We ran r²SCAN on Mg2Rh3Zn in Cmmm and found that its shear modulus μ is 70.9 GPa, its Young modulus is 183 GPa, its Poisson's ratio σ is 0.29, its mass density is 8.24 g/cm³, its bulk modulus is 146 GPa and its universal anisotropy index A^U is 0.38. When Hf6RhSe2 in P-62m, No. 189 is calculated with r²SCAN, the shear modulus μ is 67.5 GPa, the Young modulus is 174 GPa, the Poisson's ratio σ is 0.29, the mass density is 12.8 g/cm³, the bulk modulus is 140 GPa and the universal anisotropy index A^U is 0.19. We ran r²SCAN+rVV10 on Te2Se in P6_3mc, No. 186 and found that its shear modulus μ is 14.1 GPa, its Young modulus is 36.3 GPa, its Poisson's ratio σ is 0.28, its mass density is 6.07 g/cm³, its bulk modulus is 25.5 GPa and its universal anisotropy index A^U is 1.2. We ran r²SCAN on Mg3Rh2PtIn3 in P-62m, No. 189 and found that its shear modulus μ is 41.2 GPa, its Young modulus is 109 GPa, its Poisson's ratio σ is 0.33, its mass density is 8.54 g/cm³, its bulk modulus is 102 GPa and its universal anisotropy index A^U is 0.30. We ran r²SCAN on Sc2Hf3Co2 in C2/m, No. 12 and found that its shear modulus μ is 49.3 GPa, its Young modulus is 127 GPa, its Poisson's ratio σ is 0.29, its mass density is 9.15 g/cm³, its bulk modulus is 98.7 GPa and its universal anisotropy index A^U is 0.08. When Mn3PdP2 in Pmc2_1, No. 26 is calculated with r²SCAN, the shear modulus μ is 49.8 GPa, the Young modulus is 127 GPa, the Poisson's ratio σ is 0.28, the mass density is 6.51 g/cm³, the bulk modulus is 95.1 GPa and the universal anisotropy index A^U is 0.05. When ZrRh2Au in P4/mmm, No. 123 is calculated with r²SCAN, the shear modulus μ is 98.6 GPa, the Young modulus is 256 GPa, the Poisson's ratio σ is 0.30, the mass density is 12.8 g/cm³, the bulk modulus is 210 GPa and the universal anisotropy index A^U is 0.34. We ran r²SCAN+rVV10 on RbSrBr2Cl in Cmcm, No. 63 and found that its shear modulus μ is 9.8 GPa, its Young modulus is 25.5 GPa, its Poisson's ratio σ is 0.30, its mass density is 3.56 g/cm³, its bulk modulus is 21.0 GPa and its universal anisotropy index A^U is 0.84. When MgMoIr2 in P4/mmm, No. 123 is calculated with r²SCAN, the shear modulus μ is 124 GPa, the Young modulus is 311 GPa, the Poisson's ratio σ is 0.25, the mass density is 14.1 g/cm³, the bulk modulus is 205 GPa and the universal anisotropy index A^U is 0.62. When Eu4Ir in I4_1/amd, No. 141 is calculated with r²SCAN, the shear modulus μ is 14.5 GPa, the Young modulus is 36.8 GPa, the Poisson's ratio σ is 0.26, the mass density is 7.67 g/cm³, the bulk modulus is 25.3 GPa and the universal anisotropy index A^U is 0.32. When TaNb4Mo3 in P4/mmm, No. 123 is calculated with r²SCAN, the shear modulus μ is 63.9 GPa, the Young modulus is 174 GPa, the Poisson's ratio σ is 0.36, the mass density is 10.3 g/cm³, the bulk modulus is 213 GPa and the universal anisotropy index A^U is 0.90. When BaSn2F10 in C2/c is calculated with r²SCAN, the shear modulus μ is 14.8 GPa, the Young modulus is 38.8 GPa, the Poisson's ratio σ is 0.31, the mass density is 5.05 g/cm³, the bulk modulus is 33.2 GPa and the universal anisotropy index A^U is 1.9. When Rb2CrF6 in Fm-3m, No. 225 is calculated with r²SCAN+U, the shear modulus μ is 6.9 GPa, the Young modulus is 18.5 GPa, the Poisson's ratio σ is 0.35, the mass density is 3.66 g/cm³, the bulk modulus is 20.7 GPa and the universal anisotropy index A^U is 0.87. When CaLaCo4Ge4 in P4/mmm, No. 123 is calculated with r²SCAN, the shear modulus μ is 60.2 GPa, the Young modulus is 149 GPa, the Poisson's ratio σ is 0.24, the mass density is 6.96 g/cm³, the bulk modulus is 95.6 GPa and the universal anisotropy index A^U is 0.24. We ran r²SCAN on ordered Sn0.875Ge0.125O2 in Immm, No. 71 and found that its shear modulus μ is 101 GPa, its Young modulus is 261 GPa, its Poisson's ratio σ is 0.29, its mass density is 6.84 g/cm³, its bulk modulus is 205 GPa and its universal anisotropy index A^U is 1.6. When Ca2Pd2Si in Fdd2 is calculated with r²SCAN, the shear modulus μ is 28.0 GPa, the Young modulus is 73.9 GPa, the Poisson's ratio σ is 0.32, the mass density is 5.08 g/cm³, the bulk modulus is 68.7 GPa and the universal anisotropy index A^U is 0.30. We ran r²SCAN on PdAg2Zn5 in I4/mmm and found that its shear modulus μ is 31.3 GPa, its Young modulus is 86.2 GPa, its Poisson's ratio σ is 0.38, its mass density is 9.15 g/cm³, its bulk modulus is 118 GPa and its universal anisotropy index A^U is 6.5. We ran r²SCAN+rVV10 on C11H12O5S in P-1, No. 2 and found that its shear modulus μ is 5.8 GPa, its Young modulus is 15.4 GPa, its Poisson's ratio σ is 0.33, its mass density is 1.59 g/cm³, its bulk modulus is 13.4 GPa and its universal anisotropy index A^U is 3.2. We ran r²SCAN on Ca2Pd4Ge3Si in P-4m2, No. 115 and found that its shear modulus μ is 28.2 GPa, its Young modulus is 77.3 GPa, its Poisson's ratio σ is 0.37, its mass density is 6.78 g/cm³, its bulk modulus is 99.3 GPa and its universal anisotropy index A^U is 0.93. When MnPd3Pt4 in I4/mmm is calculated with r²SCAN, the shear modulus μ is 70.7 GPa, the Young modulus is 191 GPa, the Poisson's ratio σ is 0.35, the mass density is 16 g/cm³, the bulk modulus is 212 GPa and the universal anisotropy index A^U is 0.95. When Ba3Cr2O7 in P-1, No. 2 is calculated with r²SCAN+U, the shear modulus μ is 54.2 GPa, the Young modulus is 137 GPa, the Poisson's ratio σ is 0.27, the mass density is 6.30 g/cm³, the bulk modulus is 95.9 GPa and the universal anisotropy index A^U is 0.62. When Ta2AuAl3 in P6_3/mmc, No. 194 is calculated with r²SCAN, the shear modulus μ is 112 GPa, the Young modulus is 277 GPa, the Poisson's ratio σ is 0.24, the mass density is 11.2 g/cm³, the bulk modulus is 178 GPa and the universal anisotropy index A^U is 0.03. When ordered Hf2.5Zr2.5Sn3 in Amm2, No. 38 is calculated with r²SCAN, the shear modulus μ is 58.0 GPa, the Young modulus is 149 GPa, the Poisson's ratio σ is 0.29, the mass density is 9.59 g/cm³, the bulk modulus is 116 GPa and the universal anisotropy index A^U is 0.41. We ran r²SCAN+rVV10 on Y3BiSe2 in P-3m1 and found that its shear modulus μ is 38.8 GPa, its Young modulus is 99.6 GPa, its Poisson's ratio σ is 0.28, its mass density is 6.75 g/cm³, its bulk modulus is 76.4 GPa and its universal anisotropy index A^U is 2.4. We ran r²SCAN on Hf2S3 in C2/m, No. 12 and found that its shear modulus μ is 55.2 GPa, its Young modulus is 138 GPa, its Poisson's ratio σ is 0.25, its mass density is 7.61 g/cm³, its bulk modulus is 91.0 GPa and its universal anisotropy index A^U is 0.68. When LaY2Se4 in Cmcm, No. 63 is calculated with r²SCAN+rVV10, the shear modulus μ is 32.1 GPa, the Young modulus is 83.2 GPa, the Poisson's ratio σ is 0.30, the mass density is 5.59 g/cm³, the bulk modulus is 68.1 GPa and the universal anisotropy index A^U is 0.44. When RuSbTe in P2_1, No. 4 is calculated with r²SCAN, the shear modulus μ is 79.6 GPa, the Young modulus is 194 GPa, the Poisson's ratio σ is 0.22, the mass density is 8.67 g/cm³, the bulk modulus is 116 GPa and the universal anisotropy index A^U is 0.37. In the lab, RuSbTe (arsenopyrite type, P21/c) shows a density of 8.87 g/cm³ (298 K, X-ray density). When Ag (silver) in Fm-3m, No. 225 is calculated with r²SCAN, the shear modulus μ is 29.6 GPa, the Young modulus is 81.2 GPa, the Poisson's ratio σ is 0.37, the mass density is 10.4 g/cm³, the bulk modulus is 104 GPa and the universal anisotropy index A^U is 1.4. Experiment gives it a shear modulus of 28 GPa (single crystal), a Young's modulus of 82.7 GPa (isotropic), a Poisson's ratio of 0.38 (298 K), a density of 10.5 g/cm³ (pure) and a bulk modulus of 101 GPa (fcc, 298 K). We ran r²SCAN on LaPdPtGa in P-6m2, No. 187 and found that its shear modulus μ is 34.2 GPa, its Young modulus is 92.5 GPa, its Poisson's ratio σ is 0.35, its mass density is 10.3 g/cm³, its bulk modulus is 100 GPa and its universal anisotropy index A^U is 0.18. When LaYGa6 in P-6m2, No. 187 is calculated with r²SCAN, the shear modulus μ is 44.3 GPa, the Young modulus is 111 GPa, the Poisson's ratio σ is 0.25, the mass density is 6.56 g/cm³, the bulk modulus is 72.6 GPa and the universal anisotropy index A^U is 0.35. When heidornite (Na2Ca3B5O8(SO4)2(OH)2Cl) is calculated with r²SCAN, the shear modulus μ is 41.1 GPa, the Young modulus is 99.5 GPa, the Poisson's ratio σ is 0.21, the mass density is 2.75 g/cm³, the bulk modulus is 56.4 GPa and the universal anisotropy index A^U is 0.44. As measured, Na2Ca3B5O8(SO4)2(OH)2Cl (C2/c) has a density of 2.753 g/cm³ (heidornite, single crystal, measured specific gravity). We ran r²SCAN on Mg3Ir2Si in Fd-3m, No. 227 and found that its shear modulus μ is 70.8 GPa, its Young modulus is 180 GPa, its Poisson's ratio σ is 0.27, its mass density is 8.30 g/cm³, its bulk modulus is 131 GPa and its universal anisotropy index A^U is 0.02.